Cl substituting for Rh at the Σ3 (111)[1-10] symmetric tilt grain boundary in RhAl with the CsCl structure, substitutional at the most open Rh site, one solute per 0.61 nm²
functional: r2SCAN
remark: not checked against measurements
segregation energy from a substitutional site in bulk RhAl (negative if bound): -1.57 eV